DFT results

Compound & Symmetry & Case & Method & Remark & ω_max(Γ) [1/cm] \\
\hline
KAsS2 & P-3m1 & - & BEEF-vdW & without LO-TO splitting & 265 \\
Si3CGe2 & I-4m2 & uniaxial [110] strain of -3.6%, laterally clamped & GFN1-xTB (tight binding) & without LO-TO splitting & 483 \\